Calculated properties

With PET-OMat-S (machine-learned potential), we obtain for the (110) facet of tetragonal lanthanum dicarbide (14.0 Å thin film) a surface energy of 0.50 J m-2.

With PBEsol, we obtain for Ca substituting for Sc in LuScSi2O7 (C2) (1 in 4) (remark: doubtful: it includes the strain energy of another functional's geometry) an energy of substitution of 3.77 eV.

Calculations on the Ti-W compound TiW5 (Cmmm, no. 65) with PBEsol yield a DOS near EF (about ±0.2 eV) of 0.484 states/eV per atom.

Calculations on neutral Sn_i in ordered Sn0.25Si0.75C (P-43m, no. 215) (pure-element reservoirs, 32-atom supercell) with MACE-MPA-0 (machine-learned potential) yield an E_form of 6.71 eV.

With LDA, we obtain for the (11-20) facet of ordered Si0.5Ge0.5 (P3m1, no. 156) (hydrogen-terminated film, 4.0 Å thick) a calculated band gap of 1.99 eV. In the lab, Si0.5Ge0.5 (alloy, amorphous) shows an optical gap of 1.45 eV (film, hydrogenated a-Si,Ge:H, about 50 at.% Ge, glow discharge, Tauc plot).

Calculations on ordered AlP0.5As0.5 (P-4m2, no. 115) with HSE03 yield a calculated width of the largest electronic gap close to EF of 1.771 eV and a calculated E_LUMO − E_HOMO of 1.771 eV.

With PBEsol, we obtain for Sb_Ru in ruthenium(IV) oxide (I41/amd, no. 141) (25% Sb-doped) an a of 3.882 Å, a cell parameter along the c axis of 9.785 Å, a mean dopant–neighbour distance over the 6 closest atoms of 2.051 Å and a lattice volume change on a per-atom basis of 3.803 %.

Calculations on the (001) facet of TiGeO4 (P-421m, no. 113) (17.6 Å thin film) with HSE06 yield a calculated band gap of 3.27 eV.

With PBE, we obtain for vanadium molybdenum nitride (VMoN2) (P-6m2, no. 187) (remark: doubtful: it includes the strain energy of another functional's geometry) an E_form of -0.74 eV per atom.

With PBEsol, we obtain for the (010) facet of Fe-Co-Pd-Ni compound Fe3CoPdNi (Amm2, no. 38) (3.6 Å thin film) an average nearest-neighbor distance of 2.394 Å, a film thickness (nucleus to nucleus) of 2.683 Å and a shortest interatomic distance of 2.325 Å.

With LDA, we obtain for HfZrTi2Ge2Si6 (C2, no. 5) a DOS near EF (about ±0.4 eV) of 0.368 states/eV per atom.

Calculations on titanium cobalt germanide (TiCo6Ge6) (P6/mmm, no. 191) with LDA yield a DOS near EF (about ±0.4 eV) of 0.786 states/eV per atom.

With PBEsol, we obtain for the (001) surface of MnP-type PdGe (Pnma) (6.2 Å film) a surface energy of 1.44 J m-2.

With PET-OMat-S (machine-learned potential), we obtain for the (110) facet of Mg-Li-Bi compound MgLiBi (F-43m, no. 216) (7.0 Å thin film) (remark: doubtful: the cells may differ in a second way, such as a distortion that only some of them made, so their differences needn't come from the stated change) a surface energy of 0.41 J m-2.

Calculations on a neutral B vacancy (site 2 of 2) in BN (P-6m2) (48-atom cell) with r2SCAN yield a net spin magnetic moment per cell of 3 μ_B and a highest spin magnetic moment among all atomic sites of 0.446 μ_B.

With PBEsol, we obtain for the (111) facet of pyrite-type platinum diantimonide (Pa-3, no. 205) (7.5 Å thin film) (remark: doubtful: the cell's symmetry or starting geometry may have kept it from a lower structure) an average nearest-neighbor distance of 2.638 Å, a film thickness (nucleus to nucleus) of 6.420 Å and a shortest interatomic distance of 2.617 Å.